Formula  Symmetry  System  Method  Remark  Result
monoclinic HfO2(001) after amination, bearing bridging NH2 at 3.8 nm⁻² and bridging OH at 3.8 nm⁻²  -  band of the bend of OH bonded to two Hf (the lower in wavenumber of 2 such; 3 modes per cell) at the reacting site before the step N-H* + MoO2Cl2 → N-MoO2Cl* + HCl, lateral cell size 1.1 nm²  DFT-PBEsol  such values missed their lab check in r2SCAN+rVV10  intensity-weighted mean harmonic frequency 882 cm⁻¹
amorphous In-Ga oxide (In:Ga = 1:2)  -  O atom (bonded to 4 Ga; 3.65 Å from the defect) at interstitial H (charge -1; as a hydroxyl; nearest metals Ga at 2.5 Å, Ga at 2.6 Å, In at 2.9 Å, In at 3.1 Å and Ga at 3.3 Å)  LAK on r2SCAN geometries  such values missed their lab check; a learned potential made the glass; it may ionize in a larger cell; metals trap two of the electrons, and in HSE06 such forms are almost never as stable as charge +1  C_Q(¹⁷O) 2.92 MHz
PbZrO3  Pbam  Nb on Pb's site, on the 4h site with 8 O neighbours at a mean 2.73 Å, in the growth that favours it most, with chemical potentials relative to the elements of -4.46 eV for Nb and 0 eV for Pb  r2SCAN with HSE06 band edges  not checked against measurements  ΔEf(q = -3) with the Fermi energy at the VBM 15.95 eV; ΔEf(q = -4) with the Fermi energy at the VBM 19.50 eV; E_form (EF at midgap) 1.80 eV
A-type lanthana  -  pair made of La-site Zr and an O vacancy (Zr_La–V_O), ground-state configuration in each charge state  hybrid DFT (HSE06)  not checked against measurements  ΔV_rel (q = +1, EF = EV) -2.7 Å3; relaxation volume for q = +1, EF at the CBM -1.9 Å3; change in formation energy per unit tensile biaxial strain in the (001) plane for charge state +1 with the Fermi level at the valence band maximum 79 meV/%; rate of change of the formation energy with uniaxial-stress tensile strain along [100], q = +1, Fermi energy at the valence band edge, lowest value over orientations -8 meV/%; upper limit over orientations of the formation energy vs. tensile strain slope, uniaxial stress along [100], charge +1, Fermi energy at the valence band edge 51 meV/%
the reaction CH3NH2* → CH3NH* + H* on Si/Ti-terminated Ti5Si3(0001)  -  -  RPBE//rev-vdW-DF2  not checked against measurements; the program warned about an electronic state  reaction energy for separately adsorbed reactants and products -1.27 eV
the reaction CH3OH* → CH3* + OH* on Mo(110) precovered with 2.3 (EtCp) per nm²  -  1.75 nm² cell  RPBE//rev-vdW-DF2  -  activation energy of the reverse reaction from the separately adsorbed products 2.42 eV; ETS − E(gas-phase reactant) 1.62 eV
near-interfacial oxygen vacancy in the GeO2/Ge(001) system  -  d = 4.8 Å from interface 1 into a-GeO2, local coordination 2 × Ge  hybrid DFT (HSE06)  one site in one model; this method missed its lab check  effective U for charge state 0 1.71 eV
a-InZnO (In:Zn = 1:1)  -  O atom (bonded to 1 In and 3 Zn; 3.23 Å from the defect) at an O vacancy with one H 2.3 Å away (charge -1; as H on metal; the missing O was bonded to 1 In and 3 Zn; the metals nearest to the vacant site are In at 1.9 Å, Zn at 2.0 Å, Zn at 2.2 Å, Zn at 2.2 Å and In at 3.0 Å)  DFT (r2SCAN)  not checked against measurements; a learned potential made the glass; it may ionize in a larger cell; metals trap two of the electrons, and in HSE06 such forms are almost never as stable as charge +1; without the cell's charged background, about 0.2 eV higher per unit of positive charge; with the core hole its sign may differ  initial-state ΔBE(O 1s) vs. the O mean in the defect-free film 0.15 eV; defect-induced initial-state shift in the O 1s binding energy of the same atom -0.03 eV
4H-silicon carbide  P6_3mc  pair made of antisite Si on the C sublattice and Si-site vanadium, 4H polytype, charge +2, spin 1/2, on the hexagonal site of C and the hexagonal site of Si, about Cs symmetry, nucleus: Si with 4 C at 1.82 to 1.95 Å and 1 V at 2.42 Å, 2.42 Å from the atom with the most spin, mean of 2 alike  DD-PBE0 on HSE06 geometries  -  site spin magnetisation (Voronoi-cell integration) 0.010 electrons
tetragonal (P42/nmc) Hf0.5Zr0.5O2 co-doped with Al on 6.25% and Ti on 3.12% of the cation sites, with compensating vacancies on 1.56% of the O sites  -  zero pressure, one Zr15Hf14Al2TiO63 SQS  HSE06 on r2SCAN+rVV10 geometries  the same calculation in r2SCAN+rVV10 missed its lab check; the tetragonal cell is distorted, and is tetragonal only on average  total energy difference with respect to the polar Pca2_1 polymorph -14.4 meV per formula unit
F adsorbed on clean Rh(111), coverage 24.1 nm⁻²  -  reaction HF(g) → F(surface) + 1/2 H2(g), lateral cell area of 0.75 nm²  rev-vdW-DF2//r2SCAN+rVV10  r2SCAN+rVV10 missed its lab check; a rebuilt layer, which a real surface needn't reach; r2SCAN+rVV10's magnetism here may be an artefact  average reaction energy from zero to this coverage 0.61 eV
(0001) face of beta-Si3N4 carrying 6.0 NH2 sites and 6.0 NH sites per nm²  -  band of the antisymmetric Si-N stretch of NH2 bonded to two Si (one mode per cell) at the reacting site after the step N-MoCl4* + NH3 → N-MoCl3(NH2)* + HCl (earlier: MoCl5 binds at N-H and loses Cl as HCl; one surface proton had also moved), lateral cell size 1.5 nm²  r2SCAN+rVV10  the product may have lower forms  mean bond distance of the stretching bonds 1.823 Å; Cartesian spring constant between the bonded atoms along the internuclear axis 9.9 eV/Å²
amorphous In-Ga-Zn oxide (In:Ga:Zn = 1:3:2)  -  Ga atom (bonded to 4 O; to 5 O without the defect; 2.31 Å from the defect) at an O vacancy (charge +2; the missing O was bonded to 3 Ga and 1 Zn; nearest metals Ga at 2.1 Å, Ga at 2.3 Å, Ga at 2.3 Å, Zn at 2.4 Å and Ga at 3.0 Å)  HSE06 on r2SCAN geometries  such values missed their lab check; a learned potential made the glass  ⁷¹Ga quadrupolar coupling constant C_Q 15.0 MHz
the reaction WCl5* → WCl4* + Cl* on Si-terminated tetragonal WSi2(112) precovered with 5.6 I per nm²  -  1.24 nm² cell  optB88-vdW//rev-vdW-DF2  the same calculation in rev-vdW-DF2 missed its lab check on clean surfaces' barriers; the layer has a lower arrangement that the search missed; the surface itself rearranges; the layer rearranges into a higher form than its reference, and a lower one may exist; may include a further rebuilding of the surface; any barrier to entering the layer is left out  ETS − E(gas-phase reactant) -0.42 eV
H_i defect in amorphous In-Ti oxide, cation ratio In:Ti = 5:1  -  sample #4 (155 atoms), Fermi level at the CBM, relative to ½H2  HISS  a learned potential made the glass; not checked against measurements  formation energy at the most stable site in charge state +1 -0.47 eV; formation energy at the energetically preferred site for net charge -1, taking only the hydride form for the -1 state -0.01 eV
thermal ALD of W on W(110) from WH2Cp2, then O2  -  doses: 10 Pa for 2 s then 100 Pa for 10 s, with 5 s purges  a mean-field microkinetic model on optB88-vdW//rev-vdW-DF2 (worse than guessing on published processes)  this model missed its lab check; the growth of metal is probably false, as such processes give oxides; the precursor already loosens a ligand as it lands; the model has no sink for the precursor's carbon, so any that stays limits growth; saturation is unsure, as dense layers rebuild the surface  T_min of the ALD window (scan range 50–400 °C) 325 °C
gas-phase protolytic ligand exchange between RhF6 and HN(CH3)2 forming Rh(N(CH3)2)F5 and HF  -  -  transition-state theory with Eckart tunneling on ωB97M-V//ωB97X-D3(BJ)  this method missed its lab check on rates; in ωB97M-V at 300 °C it's limited by collisions, so only an upper bound; needs a change of spin, so may be far slower; overstated, as the saddle lies below the reactants  log₁₀ of the high-pressure limiting rate coefficient in cm³ molecule⁻¹ s⁻¹ for the quartet channel at 100 °C -9.4; log₁₀ of the high-pressure limiting rate coefficient in cm³ molecule⁻¹ s⁻¹ for the quartet channel at 200 °C -9.4; log₁₀ of the high-pressure limiting rate coefficient in cm³ molecule⁻¹ s⁻¹ for the quartet channel at 300 °C -9.3; log₁₀ of the high-pressure limiting rate coefficient in cm³ molecule⁻¹ s⁻¹ for the quartet channel at 400 °C -9.3
protonolysis reaction WH(CH3)5(g) + H2(g) → WH2(CH3)4(g) + CH4(g)  -  -  r2SCAN-D4//ωB97X-D3(BJ)  the same calculation in ωB97M-V missed its lab check on transition metals' reaction enthalpies  ΔH_rxn at 298 K -63.4 kJ mol⁻¹
α-quartz SiO2  P3221  S on O's site next to interstitial H, net spin 0 μB at charge +1 and 1 μB at charge 0, in a metastable form at charge 0  HISS  a lower electronic state was found; one charge is never the lowest (negative U); one vibration describes it poorly; such values missed their lab check  Huang–Rhys factor on the q = +1 potential energy surface, starting from the q = 0 structure 55; energy of the effective phonon mode at charge +1, 1D configuration coordinate for the +1/0 transition 87 meV; Huang–Rhys factor on the q = 0 potential energy surface, starting from the q = +1 structure 41; energy of the effective phonon mode at charge 0, 1D configuration coordinate for the +1/0 transition 50 meV; emission linewidth at 0 K for hole capture by the 0 charge state 0.96 eV
electron attachment to an isolated Cr(CO)4(PF3) molecule with dissociation into neutral Cr(CO)4 and the PF3⁻ anion  -  -  B2GP-PLYP-D3(BJ)//ωB97X-D3(BJ)  not checked against measurements  thermochemical onset at 0 K 2.11 eV
Cl-adsorbed InP(110) (θ = 1.4 Cl/nm², initially adsorbate-free surface)  -  lateral cell area of 1.47 nm²  RPBE//r2SCAN+rVV10  a rebuilt layer, which a real surface needn't reach; r2SCAN+rVV10 missed its lab check on level shifts  shift of the vacuum level from the unmodified surface, relative to the potential deep in the slab 0.58 eV
BN  F-43m  N on B's site, charge +1, spin 1/2, about C3v symmetry, nucleus: B with 4 N at 1.54 to 1.57 Å, 4.22 Å from the atom with the most spin, mean of 3 alike  hybrid DFT (HSE06)  in a test radical the isotropic part was over 25% off the all-electron value  smallest-magnitude ¹¹B A-tensor principal component 4.44 MHz; principal ¹¹B hyperfine coupling constant with the second-largest absolute value 4.86 MHz; boron-11 HFC principal value (largest in magnitude) 7.36 MHz; core contribution to A_iso(¹¹B) -0.36 MHz
clean Ni(111) single-crystal surface  -  ordered monolayer of the thiol C6HF5S (R-SH → RS* + ½ H2, R = pentafluorophenyl), 3.85 molecules per square nanometre, with 2 in the computational cell  r2SCAN+rVV10 on rev-vdW-DF2 geometries  this kind of calculation missed its lab check; such changes were mostly too negative  coating-induced work function change 0.03 eV
c-SrTiO3:Nb (Pm-3m) with Nb_Ti on 6.25% of Ti sites, 1.0×10²¹ cm⁻³  -  periodically repeated neutral dopants, lattice constants fixed at the undoped r2SCAN values, no SOC  DFT (r2SCAN)  not checked against measurements; forms that distort the whole host were lower  εF − εc for the undoped host with a jellium background at matched electron concentration 0.153 eV